Calculated properties

compound; symmetry; system; method; remark; formation energy [eV per atom]
NaLiCo2O3; P212121; -; PBE+U; -; -1.51
La4FeZnO8; P1; -; PBE+U; -; -3.15
NaLiCl2; Amm2; -; DFT-PBEsol; -; -1.79
Al4Ga3As7; R3m; R3m ordered phase, 29% dissimilar pairs; DFT-r2SCAN; doubtful: it includes the strain energy of another functional's geometry; -0.55
Sr5Cr3O10; I4/mmm; -; PBE+U; -; -2.65
Pb2NbTiO6; R3m; -; SevenNet-l3i5 (machine-learned potential); -; -2.12
KLaAl2As2; Pm; -; DFT-PBEsol; doubtful: it includes the strain energy of another functional's geometry; -0.44
Sr2ScNbO6; C2/c; -; DFT-PBEsol; -; -3.22
CuGaF4; Cmmm; -; DFT-PBEsol; -; -1.96
ordered CdS0.5Se0.5; Cm; Cm ordered phase, 56% dissimilar pairs; DFT-PBE; -; -0.62
CsLiCuF4; P4/mmm; -; rVV10; -; -2.32
ordered Al0.5In0.5N; Pm; Pm ordered phase, 56% dissimilar pairs; SCAN; doubtful: it includes the strain energy of another functional's geometry; -0.50
Al4NAs2Sb; Pmm2; -; PET-OMAD-S (machine-learned potential); -; -0.33
TiHf2NbO8; Cmm2; -; TPSS; doubtful: it includes the strain energy of another functional's geometry; -3.11
thallium tetrachloroaluminate; I4/mcm; -; DFT (LDA); doubtful: it includes the strain energy of another functional's geometry; -1.40
NaCuTiN2; P-4m2; -; PET-MAD-S 1.6 (machine-learned potential); -; -0.68